Calculated properties

According to DFT-r2SCAN, a (101)-oriented AgCu₉ surface (P4/mmm) (7.7 Å thick film) (remark: doubtful: the k-mesh, or the interpolation on it, may be too coarse) has a density of states within about 0.2 eV of the Fermi level of 0.302 states/eV per atom.

According to TASK, a (112̄0)-oriented Sc₂PAs surface (P6₃/mmc) (9.4 Å thick film) has a density of states within about 0.2 eV of the Fermi level of 0.105 states/eV per atom.

According to DFT-HSE06, YRuSi (P4/nmm) has a density of states within about 0.2 eV of the Fermi level of 0.484 states/eV per atom.

According to rev-vdW-DF2, Nb₄Mo₃Cr (P4/mmm) has a density of states within about 0.2 eV of the Fermi level of 0.697 states/eV per atom.

At the r2SCAN+SOC level, a (100)-oriented SrAuCuGe₂ surface (I4̄m2) (10.9 Å thick film) (remark: doubtful) shows a density of states within about 0.2 eV of the Fermi level of 0.454 states/eV per atom.

According to OFR2, 9R copper has a density of states within about 0.2 eV of the Fermi level of 0.310 states/eV per atom and a mean Fermi velocity of 9.874 10⁵ m/s.

At the HSEsol+SOC level, a (100)-cut slab of SnTe₅ (roughly 11 angstroms thick) (remark: doubtful) shows a density of states within about 0.2 eV of the Fermi level of 0.374 states/eV per atom.

According to vdW-DF3-opt1, a (112̄0)-oriented Sc₂O surface (P3̄m1) (4.8 Å thick film) has a density of states within about 0.2 eV of the Fermi level of 1.296 states/eV per atom.

According to DFT-HSE06, a (001)-cut slab of Cu₂Al (t ≈ 11 Å, outermost Al atoms replaced with Ag) has a density of states within about 0.2 eV of the Fermi level of 0.259 states/eV per atom.

According to DFT-HSE06, a (110)-oriented Sc₂NbZn surface (P4/mmm) (8.7 Å thick film) has a density of states within about 0.2 eV of the Fermi level of 0.762 states/eV per atom.

At the DFT-PBEsol level, a (001) film of ScIrAl2 (about 14 Å thick (on the ordered crystal's own axes)) shows a density of states within about 0.2 eV of the Fermi level of 0.544 states/eV per atom.

According to DFT-PBEsol, a (110)-oriented Zr₂NbPd surface (P4/mmm) (4.7 Å thick film) (remark: doubtful) has a density of states within about 0.2 eV of the Fermi level of 1.359 states/eV per atom.

At the DFT-PBEsol level, a (010)-oriented La₄GeP₂ surface (Cmcm) (13.7 Å thick film) shows a density of states within about 0.2 eV of the Fermi level of 0.720 states/eV per atom.

At the DFT-HSE06 level, a (101̄1)-oriented La₄ZnAl₂ surface (R3̄m) (8.9 Å thick film) shows a density of states within about 0.2 eV of the Fermi level of 0.668 states/eV per atom.

According to DFT-HSE06, Ba3Sr2Pt (Immm) has a density of states within about 0.2 eV of the Fermi level of 0.845 states/eV per atom.

According to SG4, RuRh₃ (P6₃/mmc) has a density of states within about 0.2 eV of the Fermi level of 1.366 states/eV per atom.